Simulation summary

The Zr–N complex (Zr(Al)–N(i)) in wurtzite aluminum nitride (charge -1, spin 1/2, about C1 symmetry, nucleus: N with 2 Al at 1.78 to 1.89 Å and 1 Zr at 2.04 Å, part of the defect and with the most spin) was studied in PBEsol on HSE06 geometries (remark: this charge is never the stable one), where its a_iso(¹⁴N) equals 22.2 MHz, its axial part b of the ¹⁴N hyperfine interaction (A∥ = a_iso + 2b) equals 18.7 MHz, its ¹⁴N nuclear quadrupole coupling constant equals 3.08 MHz and its local spin population from Voronoi analysis equals 0.383 electrons.